## manganese dihydride [Pbcn, No. 60], fixed MgH2 cell
PET-OMat-S (machine-learned potential) results
B0: 2 GPa